Computed values

At the r²SCAN-D4//ωB97X-D3(BJ) level, gaseous GaMe2(hmds) (name: (bis(trimethylsilyl)amido)dimethylgallium) (remark: this method's mean absolute error is over its lab check's limit) shows a vertical ionization energy of 7.75 eV.
According to r²SCAN-D4//ωB97X-D3(BJ), gaseous Hf(iPr)(NMe2)3 (name: tris(dimethylamido)(isopropyl)hafnium) (remark: not checked against measurements) has a vertical ionization energy of 6.85 eV and an adiabatic ionization energy of 6.61 eV.
According to ωB97M-V//ωB97X-D3(BJ), gaseous Co(OAc)3 (name: tris(acetato)cobalt) (remark: not checked against measurements; far from the other functionals) has a vertical ionization energy of 9.55 eV and an adiabatic ionization energy of 9.32 eV.
According to PBE0-D3(BJ)//ωB97X-D3(BJ), gaseous Sc(NMe2)2(OH) (name: bis(dimethylamido)(hydroxo)scandium) (remark: not checked against measurements) has a vertical ionization energy of 7.32 eV, an adiabatic ionization energy of 7.03 eV, an adiabatic electron affinity of 0.30 eV and an anion vertical detachment energy of 0.57 eV.
At the B2GP-PLYP-D3(BJ)//ωB97X-D3(BJ) level, gaseous Te(tBu)Cl (name: (tert-butyl)chlorotellurium) (remark: not checked against measurements) shows a vertical ionization energy of 8.01 eV, an adiabatic ionization energy of 7.94 eV, a vertical electron affinity of 0.31 eV, an adiabatic electron affinity of 1.47 eV and an anion vertical detachment energy of 2.47 eV.
At the r²SCAN-D4//ωB97X-D3(BJ) level, gaseous La(OH)(OiPr)2 (name: hydroxodiisopropoxolanthanum) (remark: not checked against measurements) shows a vertical ionization energy of 8.16 eV, an adiabatic ionization energy of 7.88 eV, a vertical electron affinity of 0.40 eV, an adiabatic electron affinity of 0.48 eV and an anion vertical detachment energy of 0.59 eV.
According to ωB97M-V//ωB97X-D3(BJ), gaseous GeMe3(dmp) (name: (3-dimethylaminopropyl)trimethylgermane) (remark: not checked against measurements) has a vertical ionization energy of 8.21 eV and an adiabatic ionization energy (the cation is rearranged) of 7.24 eV.
At the PBE0-D3(BJ)//ωB97X-D3(BJ) level, gaseous Cr(CO)4(NMe3) (name: tetracarbonyl(trimethylamine)chromium) (remark: not checked against measurements; the double hybrid and the other functionals disagree) shows a vertical ionization energy of 7.20 eV.